Simulation summary

C18H12CrN3O2 (No. 2) / r2SCAN+rVV10 shifted to the HSE06 gap / RI (long-wavelength limit): 2.00 / electronic dielectric constant: 3.99 / real part of the complex refractive index at 589 nm: 2.14 / Δn(λ → ∞): 0.382 / birefringence at 589 nm: 0.451 / direct absorption onset at α = 1 μm⁻¹: 2.60 eV
KNaFe2Cl8 (C2/m) / r2SCAN+U+rVV10 shifted to the HSE06 gap / RI (long-wavelength limit): 1.71 / electronic dielectric constant: 2.93 / real part of the complex refractive index at 589 nm: 1.77 / Δn(λ → ∞): 0.044 / birefringence at 589 nm: 0.053 / Abbe value: 16
C20H36N4O10 (No. 2) / r2SCAN+rVV10 shifted to the HSE06 gap / RI (long-wavelength limit): 1.61 / electronic dielectric constant: 2.60 / real part of the complex refractive index at 589 nm: 1.63 / Δn(λ → ∞): 0.222 / birefringence at 589 nm: 0.236 / Abbe value: 49
SrPdO3 (Cmcm) / r2SCAN shifted to the HSE06 gap / RI (long-wavelength limit): 2.68 / electronic dielectric constant: 7.18 / real part of the complex refractive index at 589 nm: 3.00 / Δn(λ → ∞): 0.409 / birefringence at 589 nm: 0.622 / direct absorption onset at α = 1 μm⁻¹: 2.48 eV
AgScTe2 (R3m) / r2SCAN shifted to the HSE06 gap + SOC / RI (long-wavelength limit): 3.11 / electronic dielectric constant: 9.66 / real part of the complex refractive index at 589 nm: 3.87 / Δn(λ → ∞): 0.053 / birefringence at 589 nm: 0.142 / direct absorption onset at α = 1 μm⁻¹: 1.57 eV
Co3O2F4 (No. 14) / r2SCAN+U shifted to the HSE06 gap / RI (long-wavelength limit): 2.09 / electronic dielectric constant: 4.38 / real part of the complex refractive index at 589 nm: 2.37 / Δn(λ → ∞): 0.300 / birefringence at 589 nm: 0.523 / direct absorption onset at α = 1 μm⁻¹: 2.52 eV
BeIn2Se4 (No. 82) / r2SCAN+rVV10 shifted to the HSE06 gap / RI (long-wavelength limit): 2.60 / electronic dielectric constant: 6.79 / real part of the complex refractive index at 589 nm: 2.88 / Δn(λ → ∞): 0.088 / birefringence at 589 nm: 0.148 / direct absorption onset at α = 1 μm⁻¹: 2.24 eV
C9H20Br5N (No. 82) / r2SCAN+rVV10 shifted to the HSE06 gap / RI (long-wavelength limit): 1.78 / electronic dielectric constant: 3.18 / real part of the complex refractive index at 589 nm: 1.84 / Δn(λ → ∞): 0.031 / birefringence at 589 nm: 0.041 / Abbe value: 18